First-principles data

TlSbF8 (P-1)
functional: r2SCAN
remark: or more
highest hole effective mass in any crystal direction: 50 m0

Bi(IO3)2Cl (P-3)
functional: r2SCAN
highest hole effective mass in any crystal direction: 14.53 m0
splitting between the top two valence bands at the VBM: 0.30 eV
smallest splitting between the lowest and next conduction bands near the conduction band minimum: 0.00 eV
minimum energy spacing between the highest and second-highest valence bands near the band edge: 0.04 eV